Calculated properties

At the level of a mean-field microkinetic model on RPBE//rev-vdW-DF2 (worse than guessing on published processes), W(CO)₆ + O₂ + H₂ thermal ALD of W on an W(110) substrate, reactants dosed in the order listed (doses: 10 Pa for 2 s then 100 Pa for 10 s then 100 Pa for 10 s, with 5 s purges) (remark: this model missed its lab check; the model has no sink for the precursor's carbon, so any that stays limits growth; saturation is unsure, as dense layers rebuild the surface; no growth of W, with solid WO3 favoured; that may be false, as this functional puts deposition too far uphill) shows a net GPC (W, 100 °C) of 0.00 atoms/nm².